Simulation summary

compound, space group, system, functional, remark, result
MgCd7Te8, Fmm2, "neutral Te vacancy (site 4 of 4), 32-atom cell", HSE06, -, mean outward relaxation of the nearest neighbours around the defect -0.293 angstrom; maximum host-atom displacement 1.084 angstrom
PbFCl-type FNdSe(100) surface, -, thickness t = 4.0 Å, PBEsol, -, maximum spin magnetic moment on a single atom 2.982 μ_B
Al₃NbPt₃Ti, No. 25, -, BEEF-vdW, -, mean density of states in a window of roughly ±0.4 eV centred on EF 0.682 states/eV per atom; mixing enthalpy with respect to Pmmn Nb₂Al₃Pt₃ and Pmmn Ti₂Al₃Pt₃ 0.961 meV/atom
AgAu₂CoIn, No. 156, -, HSE06, -, magnetic moment per atom 0.41 Bohr magnetons per atom
As₃SnZn₂(010) surface, No. 9, thickness t = 12.2 Å, HISS, -, calculated bandgap 0.00 eV
CoNb3S6, P6322, "Zr substituting for Nb (site 1 of 2), 1 in 12", PET-OMat-S (machine-learned potential), -, ΔE_sub -0.87 eV
Mg4ZnGa, P4/mmm, "(110) surface, 11.5 Å film", PBEsol, doubtful, mean density of states in a window of roughly ±0.2 eV centred on EF 0.492 states/eV per atom
BiMg₈(100) surface, No. 139, thickness t = 14.6 Å, PBEsol, -, work function Φ 3.48 eV
Ag₂Pt₃, No. 139, -, r2SCAN+SOC, doubtful: it includes the strain energy of another functional's geometry, formation energy 0.00 eV per atom
Al₂PtRu, No. 123, "neutral vacant Al site, 32-atom simulation cell, with respect to the elemental phases", PBEsol, -, formation energy 2.76 eV
CaSr₅Zn₆(100) surface, No. 65, thickness t = 8.0 Å, HSE06, -, calculated bandgap 0.00 eV
Ag₈AuPt₂(001) surface, No. 12, thickness t = 12.2 Å, PBEsol, -, mean density of states in a window of roughly ±0.2 eV centred on EF 0.333 states/eV per atom
O₆RuSr₂Zn, No. 12, -, HSE06, -, mean density of states in a window of roughly ±0.4 eV centred on EF 0.021 states/eV per atom; electron spin polarization in an energy window around EF 97.97 %; maximum spin magnetic moment on a single atom 1.166 μ_B
Al₄CuNi(101̄0) surface, No. 164, thickness t = 4.9 Å, r2SCAN, -, mean nearest-neighbor separation 2.421 angstrom; height difference between the highest and lowest nuclei in the film 4.516 angstrom; min. internuclear distance 2.365 angstrom
FeCo2Al8, Immm, -, r2SCAN, not the ground state, a-axis length 3.936 angstrom; b 7.058 angstrom; c-axis lattice parameter 10.69 angstrom
C14 HfFe2, P63/mmc, "(10-10) surface, 12.6 Å film", r2SCAN+rVV10, -, work function Φ 4.03 eV
AsGaInN, No. 8, "P substitutional on N (next to 1 Ga and 3 In), 1 out of 8", r2SCAN, -, ΔE_sub -0.42 eV
Hf₃Lu₄O₁₂(010) surface, No. 2, thickness t = 12.1 Å, PBEsol, -, surface energy 1.36 J/m2
Ga₂S₂Te, No. 166, "two-dimensional crystal, 2L", r2SCAN+D3(BJ), -, energy of cleavage 0.34 J/m2
CuIO₆Sr, No. 149, "neutral H interstitial, 27-atom simulation cell, with respect to the elemental phases", PBEsol, doubtful: two programs disagree under PBEsol, formation energy -0.97 eV
Na2TlAs, P21/m, "(010) surface, 9.1 Å film", r2SCAN, -, calculated bandgap 0.46 eV
Bi₂RhZr₆, No. 189, "Pb substitutional on Bi, 1 out of 6", r2SCAN, -, a-axis length 7.979 angstrom; c-axis lattice parameter 3.682 angstrom; mean dopant–neighbour distance over the 9 closest atoms 3.060 angstrom; relative change in volume per atom -0.051 %
MgSe₂SiTe₂Tl₂, No. 5, -, PBEsol, -, polycrystalline longitudinal elastic wave velocity vl 2.606 km s⁻¹; shear sound speed (polycrystalline) 1.434 km s⁻¹; Debye temperature (elastic) 156.5 K
LaMgSn, No. 194, "neutral C interstitial, 36-atom simulation cell, with respect to the elemental phases", HSE06, doubtful: it includes the strain energy of another functional's geometry, formation energy 1.89 eV